DFT results

tetragonal intermetallic Y7Ni2Zn (#127) | DFT-r2SCAN | Y–Ni nearest-neighbor distance 2.78 Å | Y–Zn nearest-neighbor distance 3.12 Å
monoclinic Cu2SnTe2 (copper tin telluride) (#15) | r²SCAN+rVV10 | first-neighbor distance r(Cu–Cu) 2.49 Å | Cu–Te nearest-neighbor distance 2.56 Å | Cu–Sn nearest-neighbor distance 2.86 Å